Calculated properties

1. Mg3Se2S in Cc, (33-1) surface: r2SCAN+rVV10 surface energy 0.68 J/m²